| compound | space group | theory | remark | result |
|---|---|---|---|---|
| BiSb3Te6 | R3m | r²SCAN+rVV10 | - | magnetic moment 0.0 μB/atom |
| triclinic MoSCl | P-1 | rev-vdW-DF2 | - | magnetic moment 0.0 μB/atom |
| cubic rubidium cadmium fluoride | Pm-3m | PBE0 | - | formation energy from the elements -2.6 eV atom⁻¹ |
| Li4Fe6O11 | C2 | DFT-r2SCAN | - | density 3.68 g cm⁻³; E_coh 4.96 eV atom⁻¹ |
| orthorhombic Cu2SiS3 | Cmc2_1 | r²SCANh | - | magnetic moment 0.0 μB/atom |
| AgAu2In2 | P-3m1 | DFT-r2SCAN | - | B0 84 GPa |
| CeNi2Sn2 | I4/mmm | DFT-r2SCAN | - | maximum local magnetic moment 1.02 μB; magnetisation μ0M 0.01 T; spin polarization ratio at the Fermi energy (absolute value) 0.0 %; energy gain of the FM state over the most stable alternative spin configuration -13 meV per magnetic atom |
| orthorhombic ErPd2Si | Pnma | DFT-PBE | 4f levels left out | computed band gap Eg 0.0 eV |
| CrHfF6 | P-1 | r²SCAN+U | - | formation energy from the elements -3.5 eV atom⁻¹ |
| cubic RbKNaAs | F-43m | DFT-r2SCAN | - | computed band gap Eg 1.2 eV |
| rhombohedral Y2Fe8Co9 | R-3m | DFT-r2SCAN | - | maximum local magnetic moment 2.99 μB; magnetisation μ0M 1.70 T; spin polarization ratio at the Fermi energy (absolute value) 55 %; energy gain of the FM state over the most stable alternative spin configuration 138 meV per magnetic atom |
| NaEu2SbO6 | R3 | DFT-PBEsol | - | f → unoccupied band transition energy within Hubbard-I 7.8 eV |
| orthorhombic RbCuO2 | Cmcm | DFT-r2SCAN | - | density 3.87 g cm⁻³; E_compound − E_competing phases -79 meV atom⁻¹; E_coh 3.72 eV atom⁻¹ |
| AgIO3 | Pnma | DFT-r2SCAN | - | magnetic moment 0.0 μB/atom |
| orthorhombic Sr2FeSbO6 | Cmmm | r²SCAN+U | - | formation energy from the elements -2.4 eV atom⁻¹ |
| rhombohedral FeTiReO7 | R3 | r²SCAN+U | - | density 3.59 g cm⁻³ |